Computed values

CuBS2 [Pna21, #33] by r2SCAN+rVV10 → volume per atom 14.0 A^3/atom
Ti2O3F2 [I41/amd] by r²SCAN → volume per atom 12.7 A^3/atom